{"formula": "MoF5* dissociation to MoF4* + F* on NH/Mo(110) with 10.7 NH species/nm²", "case": "1.12 nm² surface supercell", "xc": "RPBE//rev-vdW-DF2", "remark": "the layer rearranges into a higher form than its reference, and a lower one may exist; an adsorbed state may be short-lived; it may split as it lands; the barrier may be too high, as the path starts above the reactants' lowest state; the saddle has no imaginary mode on a rigid slab", "transition-state energy relative to the adsorbed reactant [eV]": 0.57}
{"formula": "pristine (100) face of MgO", "case": "ordered monolayer of the phosphonic acid C6H7O3P (R-PO(OH)2 → RPO3H* + H*, R = phenyl, H* on a surface anion), areal density 4.55 nm⁻², 2-molecule supercell", "xc": "rev-vdW-DF2", "remark": "this kind of calculation missed its lab check; protons moved, so the layer isn't quite the equation's product; the molecules pull a cation off the surface, and may etch it", "monolayer thickness (top atom of the uncoated surface to top atom of the molecules, excluding H) [Å]": 7.2}
{"formula": "clean monoclinic HfO2(-111)", "case": "reaction BCl3 → BCl2* + Cl* (dissociative adsorption), 1.31 nm² surface cell", "xc": "r2SCAN+rVV10", "vibrational zero-point contribution to the energy barrier from the adsorbed state [eV]": 0.00, "zero-point energy of the transition state relative to that of the isolated reactants [eV]": 0.03, "change in zero-point energy upon adsorption, before any reaction [eV]": 0.04, "zero-point correction to the reaction energy from the separated reactants to the product [eV]": 0.04}
{"formula": "gaseous SeH(vinyl)", "case": "name: hydrido(vinyl)selenium", "xc": "binary-encounter-Bethe (BEB) theory on G0W0 levels//ωB97X-D3(BJ)", "remark": "this method missed its lab check", "maximum total electron-impact ionization cross section [Å²]": 10.0}
{"formula": "zinc blende gallium(III) antimonide", "case": "hydrogen–silicon complex (H_{i}–Si_{Sb}), charge 0, C3v symmetry, local vibrational mode: the 3rd highest of 4, 2-fold degenerate", "xc": "r2SCAN meta-GGA", "change in harmonic wavenumber when the defect's silicon-28 atom is replaced by silicon-30 [cm^-1]": -8.1}
{"formula": "(0001)-oriented β-Si3N4 with 6.0 F per nm² and 6.0 NH per nm²", "case": "N atom (in C2H6N; bonded to 2 C, and to Si of the surface) of reacted Zr(NMe2)4 (split into C6H18FN3Zr (with F from the slab, with no bond to the surface) and C2H6N (on Si)), adsorbate coverage of 0.67 per nm²", "xc": "r2SCAN ΔSCF on r2SCAN+rVV10 geometries", "remark": "not checked against measurements; other products may be lower", "N 1s CLS (reference: N coordinated to 2 C and 1 Zr in a free Zr(NMe2)4 molecule) [eV]": 0.95, "initial-state N 1s binding-energy shift vs. N bound to 2 C and Zr in Zr(NMe2)4(g) [eV]": 1.43, "final-state (screening) part of the N 1s shift relative to N bonded to 2 C and Zr in gaseous Zr(NMe2)4 [eV]": -0.48}
{"formula": "h-boron nitride", "sg": "P63/mmc", "case": "nitrogen–carbon complex (N_{B}–C_{B}), at the measured lattice, charge 0, spin 1/2, about C1 symmetry, nucleus: N with 2 N at 1.40 to 1.41 Å, part of the defect and with the most spin", "xc": "HSE06 hybrid DFT", "¹⁴N Fermi contact hyperfine constant [MHz]": 42.6, "axial part b of the ¹⁴N hyperfine interaction (A∥ = a_iso + 2b) [MHz]": 40.8, "CQ(¹⁴N) [MHz]": 4.51, "η": 0.36, "net unpaired spin inside the atomic Voronoi polyhedron [electrons]": 0.669, "local s-channel spin population (PAW-sphere projection) [electrons]": 0.023}
{"formula": "tantalum(III) nitride", "sg": "P-62m", "case": "one Ar atom captured by the N monovacancy, argon with 5 Ta and 4 N in its coordination shell", "xc": "r2SCAN+rVV10 on rescaled r2SCAN geometries", "remark": "not checked against measurements; the small cell strains the interstitial, raising its energy", "binding energy Eb between the vacancy and the Ar interstitial (zero-point vibrations omitted, positive if binding is favourable) [eV]": 2.14, "Eb(Ar–vacancy) for interstitial Ar (positive = bound, incl. r²SCAN ZPE) [eV]": 2.16}
{"formula": "Al3O3N glass", "case": "reaction Al-N + HCl → Al-Cl + H-N of one molecule with one Al-N bond, final state for a typical Al–N bond (1.89 Å), Al coordinated by 2 O and 2 N, leaving N coordinated by 4 Al, angles to the bond 95°, 105° and 127°", "xc": "r2SCAN+rVV10", "remark": "a learned potential made the glass; other bonds change too; the molecule falls apart with no barrier", "Bader charge on Al at the site of attack [e]": 2.44, "Bader charge q(N) of the leaving atom [e]": -1.95, "Bader charge on the Cl atom of the molecule [e]": -0.89, "net Bader charge on the transferring H [e]": 0.33}
{"formula": "amorphous In-Ga oxide (In:Ga = 1:5)", "case": "O atom (bonded to 3 Ga; 3.02 Å from the defect) at an O vacancy (charge 0; the missing O was bonded to 3 Ga; nearest metals Ga at 1.4 Å, Ga at 1.6 Å, Ga at 2.8 Å, Ga at 3.2 Å and Ga at 3.4 Å)", "xc": "r2SCAN meta-GGA", "remark": "such values missed their lab check; a learned potential made the glass", "¹⁷O quadrupole coupling constant (C_Q) [MHz]": 4.88, "quadrupole asymmetry parameter η": 0.18}
{"formula": "initially bare Au(100), after adsorbing 0.7 Cl per nm²", "case": "1.34 nm² cell", "xc": "r2SCAN+rVV10", "mean net atomic charge (Bader) of added Cl with 2 Au neighbours [e]": -0.43, "mean bonded Cl-Au interatomic distance, added Cl attached to 2 Au [Å]": 2.484}
{"formula": "gas-phase ion-pair formation e⁻ + ScCp2H → ScCp2⁺ + H⁻ + e⁻", "xc": "r2SCAN-D4//ωB97X-D3(BJ)", "remark": "not checked against measurements", "0 K thermochemical threshold energy [eV]": 7.31}
{"formula": "wurtzite gallium mononitride", "case": "germanium–beryllium complex (Ge_{Ga}–Be_{Ga}), charge 0, atom: N with 1 Ge at 1.86 Å, 1 Be at 1.93 Å and 2 Ga at 1.97 Å, 1.9 Å from the defect", "xc": "r2SCAN meta-GGA", "QTAIM atomic charge of N in the ground state [e]": -1.69, "Bader charge difference Δq of N (defective minus pristine crystal) [e]": -0.08}
{"formula": "pristine (100) face of TiN", "case": "ordered monolayer of the carboxylic acid C8H8O2 (R-COOH → RCOO* + ½ H2, R = benzyl), areal density 3.74 nm⁻², 1-molecule supercell", "xc": "rev-vdW-DF2", "remark": "this kind of calculation missed its lab check", "monolayer thickness (top atom of the uncoated surface to top atom of the molecules, excluding H) [Å]": 7.0}
{"formula": "In-Ga-Zn oxide (amorphous, 3:1:1 metal atomic ratio)", "case": "O atom (bonded to 3 In; 3.25 Å from the defect) at interstitial H (charge -1; as a hydroxyl; nearest metals Ga at 2.5 Å, In at 2.7 Å, Ga at 2.7 Å, In at 2.9 Å and Ga at 3.1 Å)", "xc": "r2SCAN meta-GGA", "remark": "not checked against measurements; a learned potential made the glass; it may ionize in a larger cell; metals trap two of the electrons, and in HSE06 such forms are almost never as stable as charge +1; includes a lasting rearrangement of the glass; without the cell's charged background, about 0.2 eV higher per unit of positive charge; with the core hole its sign may differ", "O 1s binding energy shift in the initial-state approximation, relative to the O mean in the pristine film [eV]": -0.01, "O 1s binding energy shift in the initial-state approximation, relative to the same atom without the defect [eV]": -0.06}
{"formula": "4H-SiC(0001), with one OH on each top Si atom", "case": "ordered monolayer of the aminosilane C10H17NSi (O-H* + R-SiMe2(NMe2) → O-SiMe2R* + HNMe2, R = phenyl)", "xc": "r2SCAN+rVV10 on rev-vdW-DF2 geometries", "remark": "not checked against measurements; on the hexagonally stacked one of this polytype's two terraces; a small difference, which magnifies errors", "reaction energy per additional molecule as coverage goes from 2.44 to 3.05 nm⁻² (negative if favourable) [eV]": -0.2}
{"formula": "Ga2O3 in the amorphous phase", "case": "Ga atom (bonded to 4 O; 3.74 Å from the defect) at interstitial H (charge +1; as a hydroxyl; nearest metals Ga at 2.5 Å, Ga at 2.5 Å, Ga at 2.8 Å, Ga at 2.9 Å and Ga at 3.2 Å)", "xc": "r2SCAN meta-GGA", "remark": "such values missed their lab check; a learned potential made the glass; includes a lasting rearrangement of the glass; the sign means little, as η is near 1", "⁷¹Ga NMR quadrupolar coupling parameter C_Q [MHz]": 21.3, "quadrupole asymmetry parameter η": 0.99}
{"formula": "zinc blende gallium monoarsenide", "sg": "F-43m", "case": "tantalum-for-gallium substitution (Ta_{Ga}), charge +1, spin 1/2, about D2d symmetry, nucleus: As with 4 Ga at 2.44 to 2.46 Å, 6.2 Å from the atom with the most spin, mean of 8 alike", "xc": "HSE06 hybrid DFT", "eQV_zz/h at the ⁷⁵As nucleus [MHz]": 9.04, "η": 0.16, "net unpaired spin inside the atomic Voronoi polyhedron [electrons]": 0.002}
{"formula": "F adsorbed on clean Ru(10-10), coverage 8.7 nm⁻²", "case": "removal of one surface atom as Ru(g), surface unit cell of 0.92 nm²", "xc": "r2SCAN+rVV10", "remark": "not checked against measurements; an upper bound; its electronic state is in doubt; r2SCAN+rVV10's magnetism here may be an artefact", "lowest removal energy found among the sites, with any ligands supplied by the surface [eV]": 7.26}
{"formula": "yttrium aluminum garnet (Y3Al5O12)", "case": "vanadium-for-aluminum substitution, Wyckoff 16a site, 6-fold coordinated by O, mean neighbour distance 1.92 Å", "xc": "r2SCAN meta-GGA", "local magnetic moment on the V atom in charge state -1, within its PAW sphere [Bohr magnetons]": 2.58}
{"formula": "m-zirconium(IV) oxide", "case": "nitrogen interstitial defect (N_{i}), net spin moment: 1 μB for charge 0, 0 μB for charge -1, metastable defect configuration for charge 0", "xc": "HISS", "remark": "one charge is never the lowest (negative U)", "offset ΔQ of the potential energy curve minima for charge states 0 and -1 [amu^½ Å]": 3.10, "largest atomic displacement between the 0 and -1 charge states [Å]": 0.33}
{"formula": "aluminium", "sg": "Fm-3m", "case": "Cu-F complex (substitutional Cu and off-center substitutional F on two Al sites), 108-atom host supercell", "xc": "RPBE on rescaled r2SCAN geometries", "remark": "not checked against measurements; may include binding to the vacancy beside F; may not be converged with the k-mesh; only an order of magnitude, with no vibrational entropy", "log₁₀ K_pair at 100 °C (dilute-limit equilibrium ratio of pair concentration to the product of isolated-solute concentrations, all per host atom)": 1.9, "log₁₀ K_pair at 400 °C (dilute-limit equilibrium ratio of pair concentration to the product of isolated-solute concentrations, all per host atom)": 1.6}
{"formula": "cleavage of hydrogen from surface-bound CH3CHCH, with CH3CCH and H both staying adsorbed, on NiAl(100) terminated by aluminum", "xc": "rev-vdW-DF2", "length of the breaking C-H bond in the transition state [Å]": 1.73, "ν_imag of the transition state (magnitude, slab frozen) [cm^-1]": 686, "net atomic Bader charges summed over the adsorbate in the transition state [e]": -2.24, "zero-point energy contribution to the forward activation barrier [eV]": -0.12}
{"formula": "amorphous In-Ga-O with In:Ga = 1:1", "case": "O atom (bonded to 2 In and 2 Ga; to 2 In and 1 Ga without the defect; 3.30 Å from the defect) at an O vacancy (charge 0; the missing O was bonded to 1 In and 2 Ga; nearest metals Ga at 1.4 Å, In at 1.9 Å, Ga at 2.2 Å, In at 3.6 Å and Ga at 3.7 Å)", "xc": "LAK on r2SCAN geometries", "remark": "such values missed their lab check; a learned potential made the glass", "¹⁷O quadrupole coupling constant (C_Q) [MHz]": 4.40}
{"formula": "amorphous In-Ga-O with In:Ga = 3:1", "case": "O atom (bonded to 3 In at 2.03 to 2.16 Å), pristine structure from quench run 7", "xc": "LAK on r2SCAN geometries", "remark": "such values missed their lab check; a learned potential made the glass", "¹⁷O quadrupole coupling constant (C_Q) [MHz]": 5.90}
{"formula": "hafnon (hafnium(IV) silicate)", "case": "germanium-for-hafnium substitution (Ge_{Hf}), defect charge +1, electron spin 1/2, point symmetry ~C1", "xc": "DD-PBE0 on HSE06 geometries", "net unpaired spin on all germanium atoms combined [electrons]": 0.00, "net unpaired spin on all hafnium atoms combined [electrons]": -0.01, "net unpaired spin on all oxygen atoms combined [electrons]": 1.03, "net unpaired spin on all silicon atoms combined [electrons]": -0.01}
{"formula": "2H-WSe2 (space group P63/mmc) with Os replacing 4.17% of the W atoms (6.7×10²⁰ cm⁻³)", "case": "bulk layered crystal, periodic array of neutral dopants, at the undoped r2SCAN+rVV10 lattice, site symmetry mm2", "xc": "r2SCAN+rVV10", "remark": "not checked against measurements", "stress-free strain along c [%]": -0.052, "fractional change in lattice spacing normal to c if the supercell were relaxed [%]": 0.085, "doping-induced linear strain coefficient β (ε = βN) [Å3]": 0.59, "calculated band gap change due to dopant-induced lattice strain alone [eV]": -0.003}
{"formula": "Re cluster with 5 atoms on Cu(100)", "case": "most stable isomer lying flat on the surface", "xc": "r2SCAN+rVV10", "min. d(Re–Re), intracluster [Å]": 2.33, "minimum distance to surface Cu atoms [Å]": 2.51, "net atomic charge summed over the cluster, Bader method [e]": 0.09, "Hirshfeld net spin population N↑ − N↓ of the cluster [Bohr magnetons]": 3.3, "metal–support adhesion energy of the whole cluster, with the free cluster held in its adsorbed shape (positive if bound) [eV]": 13.89}
{"formula": "short-circuited Cr(001)/PbTiO3(001)/Cr(001) capacitor with a tetragonal P4mm film", "case": "16 cation planes thick, ending in TiO2 below and PbO above, bcc Cr strained to fit the film, abrupt single-domain model, at the top electrode", "xc": "r2SCAN+rVV10", "remark": "this method missed its lab check; carriers spilled into the film in r2SCAN+rVV10, so barriers and fields reflect a pinned band edge, not the interface; sensitive to the k-mesh; includes any change in the interface's bonding", "electron barrier change ΔΦn upon polarization switching (away from the electrode minus toward it) [eV]": 0.04, "effective charge-screening length l_eff [Å]": 0.002}
{"formula": "interstitial H near the interface of HfO2/SiO2 on Si(001) (model 2)", "case": "0.6 Å into the Si from interface 4, the lower (001) face of Si against SiO2, bonded to 1 O at charge +1, bonded to 1 Hf + 1 Si at charge -1", "xc": "TASK", "remark": "one site in one model; one charge is only metastable; its depth differs with its charge; the same calculation in HSE06 missed its lab check", "Fermi energy relative to the Si VBM at which charge states +1 and 0 are equally stable [eV]": 1.43, "Fermi energy relative to the Si VBM at which charge states 0 and -1 are equally stable [eV]": -0.27}
{"formula": "diamond(111), with one H on each top C atom, after replacing 13.7 H per nm² by F", "case": "surface unit cell of 0.88 nm²", "xc": "HSE06//r2SCAN+rVV10", "remark": "r2SCAN+rVV10 missed its lab check on level shifts", "VBM of the upper half of the slab vs. vacuum [eV]": -8.03}
{"formula": "O/W(110) (2×1), 0.5 ML in threefold hollow sites", "case": "band of the W-O stretch of O bonded to Hf and two W (one mode per cell) at the reacting site after the step HfCl4 → HfCl3* + Cl*, 1.1 nm² supercell", "xc": "DFT (PBEsol)", "remark": "not checked against measurements; the product may have lower forms", "IR band intensity per simulation cell (electric field along the surface normal) [km/mol]": 4.3}